DFT results

GFN1-xTB (tight binding) run on AlB₃N₃P (space group P3m1) (remark: without LO-TO splitting) finished: highest phonon wavenumber at q = 0 (without LO–TO splitting) = 1025 cm-1
PBE run on LiCu₃O₂ (space group R3̄m) finished: cell volume per atom = 13.2 A^3/atom
MACE-MPA-0 (machine-learned potential) run on NbSi₃C₄ (space group P3m1) finished: cell volume per atom = 11.4 A^3/atom
GFN1-xTB (tight binding) run on ordered InP₀.₅As₀.₅ (space group Pmn2₁), uniaxial strain ε = -1% along [100] finished: cell volume per atom = 27.2 A^3/atom
SevenNet-0+D3(BJ) (machine-learned potential) run on ordered Mg₀.₅Cd₀.₅Se₀.₇₅Te₀.₂₅ (space group P3m1), biaxially strained by +2.4% in the (0001) plane finished: wavenumber of the lowest-lying optical phonon at the Brillouin zone centre (negative if imaginary) = 28.18 cm-1
PET-OMat-S (machine-learned potential) run on ordered Si₀.₅Ge₀.₅ (space group P6₃mc), biaxially strained by -3% in the (0001) plane finished: cell volume per atom = 20.9 A^3/atom
PBEsol run on ordered GaSb₀.₇₅P₀.₂₅ (space group P4̄3m) finished: B_0 = 57 GPa
HSE06@PBE run on WRe₂S₃Se₃, sheet finished: computed band gap E_g = 0.80 eV
PBEsol run on Ti2CO2 (space group I-4m2), +2% uniaxial strain along [100] finished: cell volume per atom = 12.6 A^3/atom
PBE run on LiLuO₂ (space group R3̄m) finished: D_calc = 7.485 g/cc, avg. NN distance r_NN = 2.263 Å, unit cell dimension a = 3.295 Å, c = 15.14 Å, mean bond length between the Li site and its 6 nearest neighbours = 2.324 Å
PBE run on NbAl (space group P4/mmm) finished: cell volume per atom = 16.8 A^3/atom
B3LYP run on HfTi₂SiO₈ (space group Pmmm), P = 2.5 GPa finished: computed minimum direct band gap = 3.153 eV
PBEsol run on Sn₂GeTe₃ (space group P3̄m1) finished: cell volume per atom = 29.3 A^3/atom
r2SCAN run on ZrNCl, sheet, -2.4% in-plane biaxial strain finished: ionization energy = 6.57 eV
r2SCAN run on Ru₂Co₂PtSi₁₀ (space group R3m) finished: near-Fermi-level density of states (DOS, window half-width ≈ 0.4 eV) = 0.331 states/eV per atom
GFN1-xTB (tight binding) run on W3MoS4Se4 (space group Pm), -0.75% uniaxial strain along [010] finished: computed band gap E_g = 1.30 eV
GW (G0W0 from PBE) run on ordered Mg₀.₇₅Zn₀.₂₅O (space group Pmmm) finished: computed band gap E_g = 5.26 eV
r2SCAN run on GaAl₅P₃As₃ (space group P3m1) finished: computed minimum direct band gap = 1.921 eV
PBEsol run on W₂MoO₉ (space group Cmmm), biaxially strained by -2% in the (001) plane finished: unit cell dimension a = 7.259 Å, b = 12.54 Å, c = 3.811 Å, D_calc = 5.816 g/cc, avg. NN distance r_NN = 1.881 Å, minimum first-shell coordination distance d_min of O = 1.868 Å
PBEsol run on Sc₂O₃ (space group R3̄) finished: relative energy vs. the Pna21 polymorph = -3.81 meV per atom
PET-MAD-S 1.6 (machine-learned potential) run on B19 TiPd (space group Pmma), uniaxially strained by +4.5% along [010], zero transverse strain (remark: without LO-TO splitting) finished: highest phonon wavenumber at q = 0 (without LO–TO splitting) = 221 cm-1
MACE-MPA-0 (machine-learned potential) run on Be₃HgO₄ (space group Amm2) (remark: without LO-TO splitting) finished: highest phonon wavenumber at q = 0 (without LO–TO splitting) = 928 cm-1
PBE run on ordered GaP₀.₅Sb₀.₅ (space group P4̄m2) finished: B_0 = 55 GPa
GFN1-xTB (tight binding) run on Cu₃BrI₂ (space group Cc) finished: m_h* (harmonic average over directions) = 1.157 m0, G_VRH = 15.54 GPa, VRH Young's modulus = 42.38 GPa, ω_max(Γ) of the simulation cell = 189.6 cm-1, relative energy vs. Imm2 ordering = 0.115 meV per atom
rev-vdW-DF2 run on AsF₅ (space group I4/m), biaxially strained by -0.5% in the (001) plane finished: c = 3.876 Å, D_calc = 3.541 g/cc, distance from F to its farthest first-shell neighbor = 1.938 Å, ε_⊥ (normal to the (001) plane) = 0.035 %
PBE0@PBE run on Bi₃AsSe₃ (space group R3m), same cell size and shape as Tl₃AsSe₃ finished: computed band gap E_g = 1.44 eV
PBE+D3(BJ) run on matlockite-type BiOI finished: conduction-band effective mass = 0.28 m0
PBE run on ordered Mg₀.₅Zn₀.₅O (space group R3m), biaxially strained by +1% in the (0001) plane finished: unit cell dimension a = 3.303 Å, c = 15.80 Å, D_calc = 4.060 g/cc, avg. NN distance r_NN = 1.998 Å, minimum first-shell coordination distance d_min of Zn = 2.004 Å, distance from Zn to its farthest first-shell neighbor = 2.022 Å
PBE run on Sr2ZrRuO6 (space group P4/mmm) finished: spin polarization near E_F = -59.09 %
PBE run on InGa₂Bi₃ (space group P3m1), biaxially strained by -1.6% in the (0001) plane finished: near-Fermi-level density of states (DOS, window half-width ≈ 0.2 eV) = 0.127 states/eV per atom, strain-induced change in total energy = 3.935 meV per atom, average in-plane stress (σ_xx + σ_yy)/2 (tensile > 0) = -1.137 GPa
PET-MAD-S 1.6 (machine-learned potential) run on Zr₁₀Al₆O (space group P3̄1m), (112̄0)-plane biaxial strain: -3.6%, cell clamped out of plane finished: strain-induced change in total energy = 36.17 meV per atom, average in-plane stress (σ_xx + σ_yy)/2 (tensile > 0) = -8.752 GPa
PBE run on Hf₂ZrTaO₈ (space group Pmm2), biaxially strained by +1% in the (001) plane (remark: doubtful) finished: near-Fermi-level density of states (DOS, window half-width ≈ 0.4 eV) = 0.290 states/eV per atom